DFT results

Task: estimate the HSE06 result for alpha-CsPbCl3.
Answer: theoretical electronic band gap 2.8 eV

Q: What does r2SCAN give for Sr2FeWO6 (space group Fm-3m)?
A: The ΔHf is -2.7 eV atom⁻¹.

Q: What does CHGNet 0.3.0 (machine-learned potential) give for LiZnN (space group F-43m)?
A: The longitudinal sound speed in the polycrystalline material is 6.006 km/s, the polycrystalline shear wave velocity is 2.723 km/s and the Debye temperature from elastic constants is 424.9 K.

Q: What does GFN1-xTB (tight binding) give for a nanosheet of WMoS4 (+0.75% uniaxial strain along a shortest lattice vector)?
A: The average electron effective mass is 0.48 m_0.

Task: estimate the WC result for SnHfO4 (space group Cmmm).
Answer: ΔHf -2.6 eV atom⁻¹

Task: estimate the PBE result for ScAlP2 (space group P3m1).
Answer: static dielectric constant ε0 13

Q: What does WC give for a sheet of Ge2SSe (-1% biaxial strain in its plane) (remark: doubtful)?
A: The average electron effective mass is 0.17 m_0.

Task: estimate the LDA result for SnSi4Ge5 (space group I-4) (+0.8% uniaxial strain along [001]).
Answer: average electron effective mass 0.25 m_0

Task: estimate the PET-MAD-S 1.6 (machine-learned potential) result for Y2ScGaN4 (space group P2/m).
Answer: ΔHf -1.5 eV atom⁻¹

Q: What does PBE give for GaAlSbBi (space group P3m1) (-0.75% biaxial strain in the (0001) plane)?
A: The strain component in the direction normal to (0001) is 0.305 %.

Q: What does LDA give for Al (space group Im-3m) (remark: doubtful: it includes the strain energy of another functional's geometry)?
A: The energy relative to fcc is 110.2 meV/atom.

Q: What does PBEsol give for B2 KBr (at 8 GPa)?
A: The static dielectric constant ε0 is 5.
Measurements on KBr (phase not stated) at ambient pressure find a static permittivity of 4.9 (298 K, dc).

Q: What does PBE0@PBE give for WMoTe4 (space group P-6m2)?
A: The theoretical minimum vertical band gap is 2.103 eV.

Q: What does RPBE give for In2AlN3 (space group Cmc21) (-3% uniaxial strain along [010], other dimensions held)?
A: The E(ε) − E(0) is 9.351 meV/atom and the σ_uniaxial (tensile > 0) is -7.008 GPa.

Task: estimate the HSE06 result for InP (-3% uniaxial strain along [110], other dimensions held).
Answer: theoretical electronic band gap 1.3 eV
In experiments on unstrained InP (zincblende, F-43m), the band gap is 1.42 eV (0 K).

Q: What does r2SCAN give for PbHfO3 (space group Amm2) (-1.2% biaxial strain in the (100) plane)?
A: The average electron effective mass is 0.33 m_0.

Task: estimate the r2SCAN result for LiAlO2 (space group P63/mmc).
Answer: energy relative to the P3m1 phase -33.30 meV/atom

Task: estimate the PBE+D3(BJ) result for LuNbSe4 (space group P-6m2) (+1% biaxial strain in the (0001) plane).
Answer: lattice parameter a 3.563 Å, c 12.88 Å, ρ 6.846 g cm⁻³, mean nearest-neighbour distance 2.701 Å, d_min(Nb–first shell) 2.629 Å and longest Nb bond length in the first coordination shell 2.629 Å

Q: What does MACE-MPA-0 (machine-learned potential) give for Ti2Ta3N5 (space group R-3m) (at 20 GPa)?
A: The V/N is 10 A^3/atom.

Task: estimate the PET-MAD-S 1.6+D3(BJ) (machine-learned potential) result for Be2Zn3S4Se (space group R3m).
Answer: V/N 18 A^3/atom

Q: What does PBEsol+D3(BJ) give for Ga3AlSb4 (space group Cm) (-1.2% biaxial strain in the (001) plane)?
A: The V/N is 28 A^3/atom.

Q: What does PET-OMat-S (machine-learned potential) give for L10 FePt (space group P4/mmm)?
A: The shear modulus (VRH average) is 144.6 GPa, the Hill-averaged Young's modulus is 363.8 GPa, the elastic stiffness c11 is 504.9 GPa, the elastic stiffness c12 is 102.1 GPa, the elastic stiffness c13 is 181.6 GPa and the elastic stiffness c33 is 331.2 GPa.

Task: estimate the MACE-MPA-0 (machine-learned potential) result for RhCuAl2 (space group Fm-3m) (+3.38% shear strain between [001] and [110]).
Answer: E(ε) − E(0) 4.433 meV/atom and shear stress τ 3.164 GPa

Task: estimate the PBE result for HfZrTiN3 (space group P3m1) (-0.75% biaxial strain in the (0001) plane).
Answer: density of states within about 0.2 eV of the Fermi energy 0.354 states/eV per atom, E(ε) − E(0) 1.820 meV/atom and mean in-plane stress (negative in compression) -3.380 GPa